Calculated properties

formula	space group	system	theory	result
VTaC2	P4/mmm, no. 123	W_V, 25% W-doped	PBEsol	density of states within about 0.4 eV of the Fermi energy 0.484 states/eV per atom
In3Al3As5P	Cm, no. 8	-	r2SCAN	electron effective mass m* 0.10 m_0